| formula | symmetry | system | theory | remark | result |
|---|---|---|---|---|---|
| zinc-blende ZnSe | F4̄3m | C interstitial (Cᵢ) | r²SCAN with HSE06 band edges | a lower state may be missing | zero phonon line (electron capture at charge +1) 1.48 eV; relaxation energy (electron capture at charge +1) 0.48 eV; mean phonon energy (electron capture at charge +1) 39 meV; classical barrier to nonradiative capture (electron capture at charge +1) 0.52 eV; emission width at 300 K (electron capture at charge +1) 0.40 eV |
| NaPb3 | Pm-3m | r2SCAN structure | r²SCAN + Boltzmann transport with a constant mean free path | this method missed its lab check | ordinary weak-field Hall coefficient at 295 K (negative if electron-like) -0.975 ×10⁻¹⁰ m³/C |
| dissociation of adsorbed CH₂ into CH* and H* on Si-terminated C54 TiSi₂(111) | - | - | rev-vdW-DF2 | not checked against measurements | reaction energy (each species adsorbed separately) -0.03 eV |
| gas-phase dissociative ionization e⁻ + HfCl4(OMe2) → HfCl3(OMe2) + Cl⁺ + 2 e⁻ | - | - | B2GP-PLYP-D3(BJ)//ωB97X-D3(BJ) | not checked against measurements | thermochemical threshold energy at 0 K 18.07 eV |